Within hybrid DFT (HSE06), the (10$\bar{1}$0) surface of RhIn$_{2}$ in P$\bar{6}$2m (19.2 Å thick) is found to have a calculated band gap of 0.00 eV. The (110) surface of ordered PbS$_{0.6}$Se$_{0.4}$ in I4/mmm (12.0 Å thick) was studied in rev-vdW-DF2, where its EA equals 3.30 eV. Within BEEF-vdW, neutral antisite Ta on the W sublattice (site 3 of 3) in TaW$_{3}$Mo$_{2}$N$_{6}$ in Cm (36-atom supercell, referenced to the pure elements) (remark: doubtful: it includes the strain energy of another functional's geometry) is found to have an E$_{f}$ of -2.18 eV. Within r2SCAN+D3(BJ), a free-standing 2D crystal of ZrSe$_{2}$ in R$\bar{3}$m (2 ML) is found to have a cleaving energy of 0.33 J m-2. A neutral Sb-on-Hf antisite in La3HfSb5 in P63/mcm (36-atom cell) was studied in DFT (r2SCAN), where its density of states within about 0.4 eV of the Fermi energy equals 0.310 states/eV per atom. Within HSEsol, a (100) slab of SrPd$_{2}$InSn (ca. 9 Å thick, in the ordered crystal's own setting, outermost Sn sites occupied by Ge) is found to have a work function of 3.72 eV. Sb substituting for Bi (3-fold site) in Bi4As3 in R-3m (1 in 16) was studied in DFT (r2SCAN) (remark: doubtful: the cells may differ in a second way, such as a distortion that only some of them made, so their differences needn't come from the stated change), where its substitution energy E$_{sub}$ equals -0.10 eV. Within hybrid DFT (HSE06), Te substituting for Sb in Cs2K2ZnSb2 in R-3m (1 in 8) is found to have a calculated width of the largest electronic gap close to E$_{F}$ of 1.082 eV and a calculated ε(lowest unoccupied) − ε(highest occupied) of 0.000 eV. Within hybrid DFT (HSE06), Mg$_{2}$HfIn in P4/mmm is found to have a density of states within about 0.4 eV of the Fermi energy of 0.362 states/eV per atom. Within hybrid DFT (HSE06), the (101) surface of Ti4CuGa5 in P4/m (13.1 Å film) is found to have a work function of 3.77 eV. A neutral B interstitial in Pd$_{2}$AuAg$_{2}$In$_{2}$ in C2/m (28-atom supercell, referenced to the pure elements) was studied in DFT (r2SCAN), where its E$_{f}$ equals 1.46 eV. Bi2SSeI2 in Pm was studied in r2SCAN+rVV10, where its m$_{h}$* (harmonic average over directions) equals 1.471 m_e. Within hybrid DFT (HSE06), Zn substituting for Si in reidite (ZrSiO4) in I41/a (1 in 8) (remark: doubtful: the run may have ended in a false, metastable or unconverged electronic or spin state) is found to have a calculated ε(lowest unoccupied) − ε(highest occupied) of 0.000 eV. Within WC, Sr$_{4}$RhPt in C2/c (remark: doubtful: it includes the strain energy of another functional's geometry) is found to have a heat of formation of -0.48 eV/atom. The (100) surface of HfMoN$_{2}$ in Pnma (13.6 Å thick) was studied in BLYP (remark: doubtful: it includes the strain energy of another functional's geometry), where its γ$_{surf}$ equals 2.49 J m-2. A (010) film of RuIrCo3 (about 7 Å thick (on the ordered crystal's own axes), with Ni for the outermost Co) was studied in hybrid DFT (HSE06), where its calculated band gap equals 0.00 eV. Within DFT (r2SCAN), a substitutional Ti impurity at the W site (next to 12 V and 2 W) in V$_{13}$W$_{3}$ in Amm2 (1 out of 6) is found to have a substitution energy E$_{sub}$ of 0.45 eV. Within hybrid DFT (HSE06), a substitutional Mg impurity at the W site in delta-WC (2.78% Mg substitution) is found to have a density of states within about 0.4 eV of the Fermi energy of 0.143 states/eV per atom. A substitutional P impurity at the B site in W$_{3}$B$_{2}$ in P4/mbm (1 out of 12) was studied in DFT-PBEsol, where its density of states within about 0.4 eV of the Fermi energy equals 0.467 states/eV per atom. A neutral Se-on-Te antisite in HfPtSe2Te2 in P-3m1 (24-atom cell) was studied in r2SCAN+rVV10, where its average outward breathing displacement of the defect's nearest neighbours equals -0.044 Å and its maximum host-atom displacement equals 0.044 Å. The (010) surface of ordered InP$_{0.4}$Sb$_{0.6}$ in Immm (8.7 Å thick) was studied in SevenNet-l3i5 (machine-learned potential), where its γ$_{surf}$ equals 0.31 J m-2. Within DFT-PBEsol, the (100) surface of Zn$_{5}$S$_{2}$SeTe$_{2}$ in I$\bar{4}$m2 (8.1 Å thick) is found to have a γ$_{surf}$ of 0.36 J m-2. Within PBEsol+SOC, TaCo$_{5}$Al$_{4}$ in P4/mmm is found to have a density of states within about 0.2 eV of the Fermi energy of 0.406 states/eV per atom. The (100) surface of Ag3In in I4/mmm (8.3 Å film) was studied in DFT (LDA), where its calculated band gap equals 0.00 eV.